First-principles data

We ran RPBE//rev-vdW-DF2 on Ru(tmm)(CO)2 adsorbed on Ru(0001) precovered with 9.8 O per nm² (1.02 nm² cell, tmm: trimethylenemethane) (remark: the same calculation in rev-vdW-DF2 missed its lab check on clean surfaces) and found that its E_form using solid Ru and CH₄, H₂O and H₂ gases as references is 9.44 eV and its adsorption energy penalty vs. the clean surface (positive = weaker binding) is 1.74 eV. When an O₂ molecule at an interstitial site in amorphous InGaZnO with an In:Ga:Zn ratio of 3:1:2 (at a site next to a void, relaxing in charge state 0 to triplet O₂ with one O–Zn bond of 2.45 Å and the other O not bonded to any metal, Fermi level at the CBM, relative to O₂ gas) is calculated with HSE06 (relaxed in HSE06) (remark: a learned potential made the glass; not checked against measurements, and a related check on crystals missed; without dispersion; one site in one model), the ΔE_f (charge 0) is 1.21 eV and the ΔE_f (charge -2) is 0.67 eV.